Relaxed structures from a DFT study of an adlayer of Cp on Al-terminated NiAl(100)

They can include metastable forms and reference structures, such as a clean host or a free molecule. Learned potentials proposed many of the starting structures, and made any amorphous part.

A slab (Al72C35H35Ni54), relaxed in rev-vdW-DF2 with the first 72 atoms held:
196
Lattice="12.2214 0 0 0 12.2214 0 0 0 27.5" pbc="T T F"
Al 2.037 0 6
Al 6.111 0 6
Al 10.184 0 6
Al 0 2.037 6
Al 4.074 2.037 6
Al 8.148 2.037 6
Al 2.037 4.074 6
Al 6.111 4.074 6
Al 10.184 4.074 6
Al 0 6.111 6
Al 4.074 6.111 6
Al 8.148 6.111 6
Al 2.037 8.148 6
Al 6.111 8.148 6
Al 10.184 8.148 6
Al 0 10.184 6
Al 4.074 10.184 6
Al 8.148 10.184 6
Ni 0 0 7.44
Ni 4.074 0 7.44
Ni 8.148 0 7.44
Ni 2.037 2.037 7.44
Ni 6.111 2.037 7.44
Ni 10.184 2.037 7.44
Ni 0 4.074 7.44
Ni 4.074 4.074 7.44
Ni 8.148 4.074 7.44
Ni 2.037 6.111 7.44
Ni 6.111 6.111 7.44
Ni 10.184 6.111 7.44
Ni 0 8.148 7.44
Ni 4.074 8.148 7.44
Ni 8.148 8.148 7.44
Ni 2.037 10.184 7.44
Ni 6.111 10.184 7.44
Ni 10.184 10.184 7.44
Al 2.037 0 8.881
Al 6.111 0 8.881
Al 10.184 0 8.881
Al 0 2.037 8.881
Al 4.074 2.037 8.881
Al 8.148 2.037 8.881
Al 2.037 4.074 8.881
Al 6.111 4.074 8.881
Al 10.184 4.074 8.881
Al 0 6.111 8.881
Al 4.074 6.111 8.881
Al 8.148 6.111 8.881
Al 2.037 8.148 8.881
Al 6.111 8.148 8.881
Al 10.184 8.148 8.881
Al 0 10.184 8.881
Al 4.074 10.184 8.881
Al 8.148 10.184 8.881
Ni 0 0 10.321
Ni 4.074 0 10.321
Ni 8.148 0 10.321
Ni 2.037 2.037 10.321
Ni 6.111 2.037 10.321
Ni 10.184 2.037 10.321
Ni 0 4.074 10.321
Ni 4.074 4.074 10.321
Ni 8.148 4.074 10.321
Ni 2.037 6.111 10.321
Ni 6.111 6.111 10.321
Ni 10.184 6.111 10.321
Ni 0 8.148 10.321
Ni 4.074 8.148 10.321
Ni 8.148 8.148 10.321
Ni 2.037 10.184 10.321
Ni 6.111 10.184 10.321
Ni 10.184 10.184 10.321
Al 2.043 0.013 11.724
Al 10.175 0.009 11.727
Al 0.007 2.038 11.727
Al 4.083 2.048 11.747
Al 8.143 2.069 11.737
Al 10.198 4.081 11.729
Al 0.036 6.097 11.728
Al 10.16 8.165 11.734
Al 4.062 10.157 11.743
Al 8.129 10.185 11.724
Al 12.198 10.178 11.707
Al 6.114 12.2 11.737
Al 2.057 4.084 11.768
Al 6.107 4.087 11.765
Al 4.093 6.086 11.799
Al 8.123 6.12 11.771
Al 2.061 8.117 11.767
Al 6.097 8.141 11.773
Ni 10.212 6.146 13.084
Ni 12.209 8.125 13.147
Ni 1.975 10.193 13.066
Ni 8.155 0.084 13.168
Ni 6.099 1.964 13.2
Ni 2.043 2.059 13.205
Ni 10.186 2.058 13.189
Ni 0.03 4.038 13.194
Ni 8.207 4.112 13.203
Ni 8.101 8.158 13.23
Ni 6.033 10.15 13.23
Ni 10.18 10.198 13.206
Ni 4.117 12.215 13.16
Ni 12.203 12.203 13.184
Ni 4.057 4.033 13.318
Ni 2.101 6.096 13.333
Ni 6.11 6.188 13.35
Ni 4.101 8.069 13.293
Al 8.126 10.233 14.419
Al 0.004 1.962 14.533
Al 6.189 4.069 14.483
Al 10.204 4.15 14.55
Al 12.218 6.111 14.512
Al 3.945 10.147 14.539
Al 0.002 10.163 14.524
Al 2.042 12.206 14.511
Al 10.146 12.212 14.534
Al 4.083 1.988 14.604
Al 8.152 2.063 14.602
Al 2.002 8.166 14.617
Al 10.184 8.166 14.564
Al 6.182 12.166 14.636
Al 1.982 4.052 14.709
Al 8.2 6.145 14.665
Al 4.079 6 14.773
Al 6.114 8.219 14.8
H 4.664 11.767 16.018
H 11.633 3.102 16.089
H 5.582 2.433 16.168
H 2.405 2.523 16.243
C 9.226 6.179 16.45
C 1.948 9.128 16.43
H 5.89 9.948 16.422
C 3.037 10.262 16.395
C 10.166 4.932 16.498
C 10.192 7.418 16.468
C 5.33 0.25 16.577
C 9.927 0.495 16.552
H 10.992 0.751 16.559
C 4.869 1.679 16.592
C 0.213 2.498 16.6
H 9.278 2.652 16.597
H 4.493 7.199 16.604
C 0.622 9.891 16.589
C 2.258 11.575 16.554
C 8.964 1.608 16.693
C 1.573 3.123 16.676
C 11.529 6.852 16.728
H 8.422 9.21 16.661
C 11.52 5.482 16.754
C 4.35 6.117 16.814
C 6.179 8.972 16.844
C 0.915 11.248 16.831
H 6.57 5.604 16.855
H 0.17 4.898 17.047
H 0.192 7.438 16.98
H 2.699 0.22 17.062
H 11.966 9.443 17.063
H 9.935 8.181 17.214
H 3.744 10.154 17.226
H 0.185 11.984 17.17
H 9.88 4.204 17.274
H 8.565 6.204 17.331
H 2.121 8.458 17.292
C 7.578 8.941 17.293
C 5.604 5.563 17.356
C 9.479 11.701 17.457
H 9.972 10.74 17.609
C 8.032 1.217 17.675
C 3.4 6.013 17.926
H 2.363 6.347 17.891
C 5.281 12.036 17.945
H 7.207 1.831 18.032
C 4.664 1.997 17.972
C 11.978 2.384 17.957
C 1.832 3.275 18.08
C 5.425 8.612 18.06
C 8.33 12.132 18.113
H 4.344 8.563 18.155
H 10.965 2.114 18.255
H 4.565 3.015 18.335
H 5.432 11.009 18.278
H 2.774 3.603 18.49
C 7.649 8.523 18.593
C 5.399 5.173 18.655
C 4.879 0.869 18.769
C 0.741 2.846 18.834
H 7.751 11.543 18.82
C 4.036 5.469 19.015
C 6.301 8.328 19.072
H 8.558 8.356 19.172
H 6.152 4.749 19.322
H 4.78 0.825 19.854
H 0.666 2.866 19.92
H 3.587 5.285 19.992
H 6.028 7.995 20.073

A slab (Al72C35H35Ni54), relaxed in rev-vdW-DF2 with the first 72 atoms held:
196
Lattice="12.2214 0 0 0 12.2214 0 0 0 27.5" pbc="T T F"
Al 2.037 0 6
Al 6.111 0 6
Al 10.184 0 6
Al 0 2.037 6
Al 4.074 2.037 6
Al 8.148 2.037 6
Al 2.037 4.074 6
Al 6.111 4.074 6
Al 10.184 4.074 6
Al 0 6.111 6
Al 4.074 6.111 6
Al 8.148 6.111 6
Al 2.037 8.148 6
Al 6.111 8.148 6
Al 10.184 8.148 6
Al 0 10.184 6
Al 4.074 10.184 6
Al 8.148 10.184 6
Ni 0 0 7.44
Ni 4.074 0 7.44
Ni 8.148 0 7.44
Ni 2.037 2.037 7.44
Ni 6.111 2.037 7.44
Ni 10.184 2.037 7.44
Ni 0 4.074 7.44
Ni 4.074 4.074 7.44
Ni 8.148 4.074 7.44
Ni 2.037 6.111 7.44
Ni 6.111 6.111 7.44
Ni 10.184 6.111 7.44
Ni 0 8.148 7.44
Ni 4.074 8.148 7.44
Ni 8.148 8.148 7.44
Ni 2.037 10.184 7.44
Ni 6.111 10.184 7.44
Ni 10.184 10.184 7.44
Al 2.037 0 8.881
Al 6.111 0 8.881
Al 10.184 0 8.881
Al 0 2.037 8.881
Al 4.074 2.037 8.881
Al 8.148 2.037 8.881
Al 2.037 4.074 8.881
Al 6.111 4.074 8.881
Al 10.184 4.074 8.881
Al 0 6.111 8.881
Al 4.074 6.111 8.881
Al 8.148 6.111 8.881
Al 2.037 8.148 8.881
Al 6.111 8.148 8.881
Al 10.184 8.148 8.881
Al 0 10.184 8.881
Al 4.074 10.184 8.881
Al 8.148 10.184 8.881
Ni 0 0 10.321
Ni 4.074 0 10.321
Ni 8.148 0 10.321
Ni 2.037 2.037 10.321
Ni 6.111 2.037 10.321
Ni 10.184 2.037 10.321
Ni 0 4.074 10.321
Ni 4.074 4.074 10.321
Ni 8.148 4.074 10.321
Ni 2.037 6.111 10.321
Ni 6.111 6.111 10.321
Ni 10.184 6.111 10.321
Ni 0 8.148 10.321
Ni 4.074 8.148 10.321
Ni 8.148 8.148 10.321
Ni 2.037 10.184 10.321
Ni 6.111 10.184 10.321
Ni 10.184 10.184 10.321
Al 4.062 2.04 11.748
Al 8.148 2.02 11.733
Al 0.002 2.054 11.745
Al 6.069 4.079 11.731
Al 8.147 6.119 11.735
Al 12.216 6.091 11.747
Al 2.06 8.123 11.731
Al 10.172 8.149 11.746
Al 0.007 10.183 11.722
Al 4.106 10.192 11.743
Al 10.173 12.21 11.746
Al 2.062 0.014 11.752
Al 2.023 4.074 11.769
Al 10.185 4.073 11.75
Al 4.061 6.117 11.752
Al 6.127 8.166 11.77
Al 8.148 10.181 11.753
Al 6.122 12.206 11.773
Ni 0.019 0.016 13.144
Ni 8.089 4.066 13.067
Ni 2.067 10.17 13.068
Ni 4.12 0.011 13.233
Ni 6.113 2.015 13.207
Ni 10.211 2.017 13.173
Ni 4.019 4.074 13.248
Ni 10.193 6.124 13.184
Ni 6.12 6.158 13.206
Ni 0.006 8.129 13.16
Ni 4.149 8.185 13.241
Ni 10.239 10.168 13.227
Ni 8.133 0.014 13.266
Ni 1.991 2.047 13.255
Ni 12.196 4.065 13.309
Ni 1.968 6.081 13.268
Ni 8.144 8.106 13.266
Ni 6.11 10.184 13.3
Al 4.062 2.04 14.536
Al 8.162 2.066 14.54
Al 6.086 4.083 14.52
Al 4.066 6.132 14.505
Al 2.057 8.162 14.502
Al 0.055 10.198 14.52
Al 8.199 10.172 14.472
Al 12.201 1.975 14.641
Al 10.089 4.056 14.572
Al 8.153 6.06 14.563
Al 12.171 6.143 14.635
Al 10.238 8.161 14.609
Al 4.036 10.22 14.578
Al 2.042 12.204 14.61
Al 10.246 12.199 14.583
Al 6.123 0.048 14.743
Al 2.032 4.079 14.658
Al 6.147 8.118 14.774
C 9.147 4.057 16.43
C 8.154 5.269 16.444
C 0.815 10.246 16.393
C 2.014 11.242 16.42
H 9.53 0.887 16.463
C 8.236 2.797 16.456
H 10.958 5.364 16.477
H 9.421 7.38 16.494
C 3.278 10.339 16.508
H 11.155 2.766 16.614
C 6.81 4.661 16.644
C 1.413 8.911 16.614
H 5.896 10.914 16.562
C 10.579 0.63 16.666
C 11.559 1.747 16.736
C 6.877 3.286 16.687
C 2.055 3.972 16.719
C 10.498 7.546 16.685
C 2.781 8.986 16.733
H 0.964 3.91 16.843
C 11.351 6.339 16.793
H 0.845 8.012 16.831
H 5.506 9.243 16.779
C 6.223 11.935 16.816
H 2.563 1.766 16.921
H 6.046 2.623 16.929
H 5.931 5.242 16.918
C 6.146 8.349 16.88
H 3.416 8.146 16.993
H 8.419 11.459 16.984
C 2.841 2.799 17.127
H 8.169 9.363 17.108
H 0.011 10.47 17.109
H 8.497 2.046 17.209
H 8.356 6.003 17.235
H 4.035 10.654 17.235
H 9.768 4.074 17.344
H 2.352 6.129 17.334
H 1.944 11.916 17.293
C 2.71 5.103 17.376
C 7.545 11.911 17.448
C 7.449 8.647 17.502
H 4.283 0.468 17.73
H 4.551 6.958 17.698
C 5.357 0.333 17.832
C 5.536 7.391 17.817
C 10.822 12.032 17.796
C 0.095 1.51 17.931
C 10.755 8.306 17.866
C 3.852 3.22 17.971
C 12.017 6.425 18.043
C 3.769 4.632 18.127
H 10.261 9.24 18.119
H 10.233 11.16 18.07
H 0.865 2.165 18.329
H 4.596 2.59 18.445
C 11.885 0.335 18.545
H 0.459 5.668 18.458
C 7.596 7.909 18.645
C 7.484 0.277 18.682
H 4.441 5.218 18.747
C 11.67 7.631 18.677
C 6.398 7.133 18.846
C 6.118 0.675 18.921
H 8.467 7.895 19.298
H 8.315 0.421 19.373
H 0.08 12.122 19.454
H 12.058 7.982 19.632
H 6.23 6.446 19.676
H 5.761 1.161 19.83

A slab (Al72C40H40Ni54), relaxed in rev-vdW-DF2 with the first 72 atoms held:
206
Lattice="12.2214 0 0 0 12.2214 0 0 0 27.5" pbc="T T F"
Al 2.037 0 6
Al 6.111 0 6
Al 10.184 0 6
Al 0 2.037 6
Al 4.074 2.037 6
Al 8.148 2.037 6
Al 2.037 4.074 6
Al 6.111 4.074 6
Al 10.184 4.074 6
Al 0 6.111 6
Al 4.074 6.111 6
Al 8.148 6.111 6
Al 2.037 8.148 6
Al 6.111 8.148 6
Al 10.184 8.148 6
Al 0 10.184 6
Al 4.074 10.184 6
Al 8.148 10.184 6
Ni 0 0 7.44
Ni 4.074 0 7.44
Ni 8.148 0 7.44
Ni 2.037 2.037 7.44
Ni 6.111 2.037 7.44
Ni 10.184 2.037 7.44
Ni 0 4.074 7.44
Ni 4.074 4.074 7.44
Ni 8.148 4.074 7.44
Ni 2.037 6.111 7.44
Ni 6.111 6.111 7.44
Ni 10.184 6.111 7.44
Ni 0 8.148 7.44
Ni 4.074 8.148 7.44
Ni 8.148 8.148 7.44
Ni 2.037 10.184 7.44
Ni 6.111 10.184 7.44
Ni 10.184 10.184 7.44
Al 2.037 0 8.881
Al 6.111 0 8.881
Al 10.184 0 8.881
Al 0 2.037 8.881
Al 4.074 2.037 8.881
Al 8.148 2.037 8.881
Al 2.037 4.074 8.881
Al 6.111 4.074 8.881
Al 10.184 4.074 8.881
Al 0 6.111 8.881
Al 4.074 6.111 8.881
Al 8.148 6.111 8.881
Al 2.037 8.148 8.881
Al 6.111 8.148 8.881
Al 10.184 8.148 8.881
Al 0 10.184 8.881
Al 4.074 10.184 8.881
Al 8.148 10.184 8.881
Ni 0 0 10.321
Ni 4.074 0 10.321
Ni 8.148 0 10.321
Ni 2.037 2.037 10.321
Ni 6.111 2.037 10.321
Ni 10.184 2.037 10.321
Ni 0 4.074 10.321
Ni 4.074 4.074 10.321
Ni 8.148 4.074 10.321
Ni 2.037 6.111 10.321
Ni 6.111 6.111 10.321
Ni 10.184 6.111 10.321
Ni 0 8.148 10.321
Ni 4.074 8.148 10.321
Ni 8.148 8.148 10.321
Ni 2.037 10.184 10.321
Ni 6.111 10.184 10.321
Ni 10.184 10.184 10.321
Al 2.035 0.029 11.709
Al 12.213 2.043 11.744
Al 4.066 2.056 11.742
Al 6.074 4.077 11.726
Al 10.199 4.053 11.728
Al 0.036 6.096 11.735
Al 8.142 6.143 11.709
Al 6.102 8.155 11.747
Al 10.177 8.172 11.744
Al 4.09 10.159 11.73
Al 12.19 10.182 11.727
Al 6.151 12.207 11.737
Al 8.161 2.016 11.756
Al 2.041 4.09 11.766
Al 4.06 6.093 11.766
Al 2.052 8.126 11.757
Al 8.154 10.206 11.769
Al 10.174 12.206 11.764
Ni 8.119 4.108 13.027
Ni 2.022 10.215 13.032
Ni 6.109 2.015 13.135
Ni 10.252 6.115 13.128
Ni 12.219 8.116 13.146
Ni 4.146 12.22 13.13
Ni 12.18 0.003 13.187
Ni 10.177 1.972 13.243
Ni 2.011 2.102 13.217
Ni 0.017 4.056 13.216
Ni 6.053 6.133 13.197
Ni 8.12 8.218 13.222
Ni 6.121 10.162 13.22
Ni 8.254 0.007 13.348
Ni 4.013 4.079 13.319
Ni 2.124 6.109 13.326
Ni 4.079 8.064 13.256
Ni 10.136 10.209 13.321
Al 8.169 6.113 14.436
Al 2.064 12.215 14.444
Al 6.189 0.003 14.55
Al 6.127 4.093 14.479
Al 10.093 4.067 14.485
Al 0.03 10.192 14.483
Al 4.001 10.174 14.497
Al 4.081 1.975 14.561
Al 12.198 1.976 14.576
Al 8.133 2.114 14.621
Al 0.083 6.105 14.556
Al 6.096 8.1 14.618
Al 10.193 8.092 14.566
Al 2.03 8.224 14.609
Al 2.011 4.068 14.742
Al 8.11 10.195 14.701
Al 10.24 0.018 14.845
Al 4.073 6.045 14.848
H 5.546 2.395 15.99
H 11.012 5.544 16.009
H 11.648 8.485 16.047
H 11.735 3.402 16.059
H 5.609 9.479 16.145
H 4.952 11.655 16.077
H 2.406 2.493 16.229
H 8.55 8.719 16.254
C 8.072 3.165 16.392
C 6.843 4.117 16.375
C 9.31 4.104 16.447
C 2.008 9.264 16.394
C 0.76 10.19 16.384
C 5.519 0.271 16.549
C 4.922 1.642 16.519
C 0.198 2.649 16.522
C 11.603 6.335 16.534
C 3.227 10.231 16.451
C 7.392 5.469 16.565
C 11.04 7.717 16.564
C 6.363 8.804 16.626
H 9.996 10.761 16.61
C 1.271 11.552 16.601
C 1.613 3.128 16.689
C 8.758 5.457 16.661
H 6.804 6.37 16.737
H 4.247 7.354 16.735
C 7.751 9.383 16.674
C 2.642 11.576 16.668
H 0.644 0.2 16.805
H 7.943 0.25 16.83
H 3.191 0.242 16.974
C 3.949 6.315 16.979
H 9.319 6.339 16.962
H 1.7 6.617 16.967
C 10.091 11.79 17.009
H 6.075 3.906 17.124
H 0.006 9.926 17.129
H 10.063 3.831 17.196
H 3.969 9.977 17.222
H 8.056 2.502 17.268
H 2.005 8.613 17.281
C 8.827 0.165 17.452
C 2.577 6.328 17.53
C 11.917 2.399 17.84
C 4.861 2.052 17.893
C 11.711 5.915 17.89
C 5.683 12.158 17.923
C 10.95 8.051 17.955
C 5.962 8.654 18.002
H 10.875 2.183 18.063
C 1.841 3.09 18.104
C 4.754 5.816 18.127
C 8.058 9.522 18.074
H 4.67 3.075 18.215
H 11.964 4.904 18.203
H 5.832 5.752 18.187
C 10.92 11.804 18.238
H 4.96 8.398 18.342
H 10.775 9.053 18.342
H 5.973 11.177 18.288
H 11.909 11.381 18.363
H 9.009 9.859 18.475
H 2.8 3.263 18.576
C 5.291 1.017 18.726
C 11.326 6.958 18.74
C 8.92 0.559 18.764
C 0.7 2.648 18.78
C 2.579 5.899 18.827
C 6.995 9.06 18.851
C 3.935 5.582 19.197
C 10.207 0.158 19.26
H 8.142 1.063 19.336
H 1.709 5.803 19.473
H 5.336 1.051 19.814
H 11.336 6.932 19.829
H 0.609 2.522 19.859
H 6.96 9.052 19.94
H 4.263 5.242 20.18
H 10.569 0.302 20.279

A slab (Al72C40H40Ni54), relaxed in rev-vdW-DF2 with the first 72 atoms held:
206
Lattice="12.2214 0 0 0 12.2214 0 0 0 27.5" pbc="T T F"
Al 2.037 0 6
Al 6.111 0 6
Al 10.184 0 6
Al 0 2.037 6
Al 4.074 2.037 6
Al 8.148 2.037 6
Al 2.037 4.074 6
Al 6.111 4.074 6
Al 10.184 4.074 6
Al 0 6.111 6
Al 4.074 6.111 6
Al 8.148 6.111 6
Al 2.037 8.148 6
Al 6.111 8.148 6
Al 10.184 8.148 6
Al 0 10.184 6
Al 4.074 10.184 6
Al 8.148 10.184 6
Ni 0 0 7.44
Ni 4.074 0 7.44
Ni 8.148 0 7.44
Ni 2.037 2.037 7.44
Ni 6.111 2.037 7.44
Ni 10.184 2.037 7.44
Ni 0 4.074 7.44
Ni 4.074 4.074 7.44
Ni 8.148 4.074 7.44
Ni 2.037 6.111 7.44
Ni 6.111 6.111 7.44
Ni 10.184 6.111 7.44
Ni 0 8.148 7.44
Ni 4.074 8.148 7.44
Ni 8.148 8.148 7.44
Ni 2.037 10.184 7.44
Ni 6.111 10.184 7.44
Ni 10.184 10.184 7.44
Al 2.037 0 8.881
Al 6.111 0 8.881
Al 10.184 0 8.881
Al 0 2.037 8.881
Al 4.074 2.037 8.881
Al 8.148 2.037 8.881
Al 2.037 4.074 8.881
Al 6.111 4.074 8.881
Al 10.184 4.074 8.881
Al 0 6.111 8.881
Al 4.074 6.111 8.881
Al 8.148 6.111 8.881
Al 2.037 8.148 8.881
Al 6.111 8.148 8.881
Al 10.184 8.148 8.881
Al 0 10.184 8.881
Al 4.074 10.184 8.881
Al 8.148 10.184 8.881
Ni 0 0 10.321
Ni 4.074 0 10.321
Ni 8.148 0 10.321
Ni 2.037 2.037 10.321
Ni 6.111 2.037 10.321
Ni 10.184 2.037 10.321
Ni 0 4.074 10.321
Ni 4.074 4.074 10.321
Ni 8.148 4.074 10.321
Ni 2.037 6.111 10.321
Ni 6.111 6.111 10.321
Ni 10.184 6.111 10.321
Ni 0 8.148 10.321
Ni 4.074 8.148 10.321
Ni 8.148 8.148 10.321
Ni 2.037 10.184 10.321
Ni 6.111 10.184 10.321
Ni 10.184 10.184 10.321
Al 2.045 0.001 11.725
Al 10.186 0.006 11.749
Al 8.175 2.034 11.735
Al 12.206 2.049 11.742
Al 4.076 2.052 11.705
Al 6.083 4.087 11.743
Al 10.194 4.063 11.742
Al 8.132 6.137 11.741
Al 10.168 8.164 11.73
Al 8.159 10.169 11.748
Al 12.204 10.178 11.737
Al 6.149 12.185 11.741
Al 2.035 4.097 11.757
Al 0.024 6.114 11.768
Al 4.059 6.128 11.779
Al 2.054 8.126 11.783
Al 6.079 8.147 11.768
Al 4.074 10.148 11.755
Ni 1.985 2.033 13.127
Ni 6.153 1.963 13.123
Ni 8.129 4.097 13.052
Ni 2.008 10.197 13.078
Ni 4.168 12.195 13.144
Ni 8.193 0.028 13.239
Ni 12.209 0.018 13.236
Ni 10.216 1.981 13.237
Ni 12.206 4.103 13.229
Ni 10.234 6.091 13.193
Ni 0.012 8.114 13.231
Ni 6.083 10.17 13.241
Ni 4.059 4.19 13.262
Ni 6.038 6.153 13.31
Ni 4.106 8.071 13.322
Ni 7.974 8.109 13.276
Ni 10.24 10.327 13.274
Ni 2.059 6.115 13.357
Al 4.103 2.036 14.38
Al 10.119 8.18 14.377
Al 8.166 10.184 14.442
Al 2.102 0.04 14.498
Al 6.104 4.013 14.497
Al 8.166 6.061 14.528
Al 0.042 2.047 14.632
Al 8.137 2.076 14.568
Al 2.049 3.994 14.558
Al 10.126 4.018 14.551
Al 2.058 8.191 14.645
Al 0.055 10.178 14.563
Al 4.019 10.193 14.57
Al 6.157 0.018 14.696
Al 0.006 6.141 14.73
Al 10.229 0.051 14.786
Al 6.062 8.174 14.833
Al 4.039 6.031 14.944
H 10.854 5.489 16.281
C 8.062 2.97 16.383
C 6.808 3.863 16.393
C 3.123 10.343 16.388
C 2.245 11.608 16.428
H 8.698 0.092 16.518
C 1.536 3.631 16.52
C 9.264 3.962 16.45
H 10.679 8.212 16.496
C 2.133 9.152 16.465
H 6.432 9.793 16.492
H 1.275 4.7 16.57
C 7.27 5.213 16.644
H 5.166 11.3 16.634
H 4.078 1.478 16.685
C 0.418 2.671 16.719
H 11.601 3.022 16.695
C 8.642 5.299 16.662
C 0.805 9.78 16.697
C 0.903 11.157 16.734
H 6.638 6.081 16.814
C 11.599 6.14 16.78
H 8.576 8.214 16.779
C 5.788 12.2 16.763
C 9.759 12.162 16.816
C 6.374 8.752 16.863
H 2.613 0.212 17.041
H 5.966 3.523 17.001
H 9.164 6.177 17.037
H 4.428 7.132 16.991
H 9.703 9.899 17.02
H 0.058 11.805 16.961
C 3.973 6.12 17.104
H 12.168 9.238 17.082
C 4.994 1.143 17.176
H 8.048 2.267 17.228
H 1.758 6.676 17.227
C 10.999 7.419 17.181
H 9.984 3.748 17.255
H 2.392 8.439 17.258
H 3.787 10.348 17.261
C 2.563 3.241 17.429
C 7.678 8.287 17.383
H 3.532 3.728 17.511
C 9.911 10.854 17.49
C 2.637 6.298 17.736
C 0.825 1.841 17.8
H 10.007 1.986 17.788
C 10.064 0.91 17.886
C 6.762 12.033 17.852
H 7.446 11.193 17.959
C 11.865 5.492 18.087
C 5.496 8.677 18.055
H 4.453 8.968 18.105
C 2.121 2.169 18.204
H 0.025 4.487 18.232
H 5.809 5.282 18.247
C 4.75 5.488 18.222
H 0.205 1.083 18.265
C 5.498 1.653 18.349
C 10.958 7.533 18.544
C 7.558 7.928 18.695
C 6.592 0.819 18.768
C 10.275 11.049 18.794
H 5.128 2.526 18.887
C 10.362 0.244 19.041
H 2.692 1.661 18.98
C 2.654 5.868 19.033
C 11.482 6.321 19.105
C 6.205 8.187 19.115
H 10.593 8.388 19.104
C 3.971 5.382 19.335
H 8.345 7.501 19.316
H 10.456 10.284 19.546
H 7.169 0.949 19.683
H 1.809 5.879 19.715
H 10.619 0.703 19.997
H 5.806 8.003 20.111
H 11.553 6.098 20.17
H 4.305 5.01 20.304
